Simulation summary

compound  space group  system  method  remark  highest zone-center phonon [cm⁻¹]
tetragonal HfO4Pt  I4_1md  -  MACE-MPA-0 (machine-learned potential)  without LO-TO splitting  717
hexagonal CGe  P6_3/mmc  under uniaxial strain of -3.6% in the [0001] direction  GFN1-xTB (tight binding)  doubtful: it relaxed to a cell whose proportions differ from the given one's by over 8%; without LO-TO splitting  809
tetragonal CaCu2O2  I4_1/amd  -  DFT (PBEsol)  without LO-TO splitting  631
monoclinic CdCs4MgPb2  C2/m  -  DFT (PBEsol)  without LO-TO splitting  263